CaAgAs in P6₃mc; r2SCAN; CBM effective mass 0.06 m_e
RbGdMgSe₃ in Cmcm; r2SCAN+rVV10; CBM effective mass 17.00 m_e
NaSH·H2O in C2/m; r2SCAN+rVV10; CBM effective mass 0.45 m_e
C10H8ClMnN3O2 in P-1; r2SCAN+rVV10; CBM effective mass 3.80 m_e
Gd2ReO5 in I4/m; r2SCAN; CBM effective mass 1.70 m_e
NbOF3 in Immm; r2SCAN+rVV10; CBM effective mass 0.55 m_e
C₁₁H₁₆ClNO₃ in P1̄; r2SCAN+rVV10; CBM effective mass 27.00 m_e
Na₄Rh₃VS₈ in R3̄m; r2SCAN; CBM effective mass 3.70 m_e
CoFeCrO₄ in Imma; r2SCAN+U; CBM effective mass 9.30 m_e
C₆H₄N₆ in P2₁/c; r2SCAN+rVV10; CBM effective mass 5.70 m_e
C₁₂H₁₄N₂OS in P1̄; r2SCAN+rVV10; CBM effective mass 11.00 m_e
Lu₂WO₆ in P2₁2₁2₁; r2SCAN; CBM effective mass 13.00 m_e
KThCl₅ in C2/c; r2SCAN+rVV10; CBM effective mass 16.00 m_e
ordered SrTe₀.₅Se₂.₅ in P2₁2₁2; r2SCAN+rVV10; CBM effective mass 0.45 m_e
Cs₂MgSe₂ in Ibam; r2SCAN+rVV10; CBM effective mass 0.28 m_e
BaNi₃(CO₃)₄ in R32; r2SCAN+U; CBM effective mass 5.50 m_e
CsRb₂AsF₆ in P2₁/c; r2SCAN; CBM effective mass 2.50 m_e
Tb₃CoGaS₇ in P6₃; r2SCAN; CBM effective mass 7.50 m_e
Sc₃C₂Br in P6₃/mmc; r2SCAN; CBM effective mass 0.59 m_e
Ag₂SnF₆ in P2₁/c; r2SCAN; CBM effective mass 0.55 m_e
Ag₂ZrSe₃ in P1; r2SCAN; CBM effective mass 0.79 m_e
K₂CdSi in Cmcm; r2SCAN; CBM effective mass 0.57 m_e
C₁₈H₂₄N₄O₈S₂ in P1̄; r2SCAN+rVV10; CBM effective mass 40.00 m_e
CaB₂O₄ in P6₃; r2SCAN; CBM effective mass 3.50 m_e